We ran r2SCAN+rVV10 on a single Na adatom on Zn(0001) (remark: this method missed its lab check on metal adatoms) and found that its adsorption energy from the free atom (negative if bound) is -1.205 eV.
When a single Ge adatom on the Pt(111) surface is calculated with RPBE (remark: not checked against measurements), the adsorption energy from the free atom (negative if bound) is -4.913 eV.
We ran DFT (PBEsol) on a single Cr adatom on monolayer MoSe2 (remark: the same calculation in r2SCAN+rVV10 missed its lab check on metal adatoms; a closer site of lower spin may have been missed) and found that its adsorption energy from the free atom (negative if bound) is -1.290 eV.
When a single O adatom on monolayer 1T-PtS2 is calculated with rev-vdW-DF2 (remark: not checked against measurements), the adsorption energy from the free atom (negative if bound) is -4.040 eV.